Simulation summary

| crystal | space group | system | functional | remark | result | experiment |
|---|---|---|---|---|---|---|
| wurtzite BN | - | Ni substitutional on B, 1 in 36 | LDA | - | calculated widest gap near the Fermi level 3.265 eV; calculated gap between filled and empty levels 0.198 eV | undoped BN (hexagonal, P63/mmc): band gap = 6.4 eV (approximate) |
| monoclinic ordered AlP0.6As0.4 | Cm | - | r2SCAN | - | hole mass (harmonic mean over directions) 0.363 m_e | - |
| monoclinic YMoN3 | P21/m | - | PET-OMat-S (machine-learned potential) | without LO-TO splitting | highest zone-center phonon 913 cm-1 | - |
| β1-Ni3Si | - | (311) face, 5.2 Å film | PBEsol | - | density of states within about 0.2 eV of the Fermi level 0.883 states/eV per atom | - |
| monoclinic Ti2VN3 | P21/m | (010) face, 5.9 Å film | PBEsol | - | mean distance to the nearest neighbour 1.956 Å; distance between the film's outermost nuclei 4.431 Å; shortest distance between two atoms 1.891 Å | - |
| tetragonal YPt2B2C | I4/mmm | N substitutional on C, 20% N | r2SCAN+SOC | - | density of states within about 0.4 eV of the Fermi level 0.276 states/eV per atom | - |
| monoclinic Cu2HgGeSe2Te2 | C2 | Tl substitutional on Hg, 1 in 4 | r2SCAN+SOC | - | density of states within about 0.4 eV of the Fermi level 0.115 states/eV per atom | - |
| Mn2Fe4Pt3Ni3 | P4mm | - | rMS-RPBEl | doubtful: it includes the strain energy of another functional's geometry | formation energy -0.2 eV/atom | - |